compound  case  method  remark  G_rel of the 2nd TS (H transfer, 25 °C, reference: reactants at infinite separation) [kJ/mol]
aqueous cleavage of the Si-O bond of Si(OH)3-OB(OH)3⁻ (a cluster model of borosilicate glass) by F⁻  microsolvated by 3 extra waters, 1 mol/L etchant, associative route  ωB97M-V/C-PCM//B3LYP-D4  this method missed its lab check; in ωB97M-V/SMD it lies below a neighboring minimum, so is no barrier from that side; continuum solvation is poor at so high a charge  61.0
aqueous cleavage of the Sb-O bond of Sb(OH)2-OSb(OH)2 (a cluster model of the native oxide of a III-V compound of Sb) by HF with H3O⁺  3 additional explicit water molecules, 1 M preassociated etchant, associative pathway  LC-ωPBE-D3(BJ)/SMD//B3LYP-D4  this method missed its lab check; in ωB97M-V/SMD it lies below a neighboring minimum, so is no barrier from that side  -10.8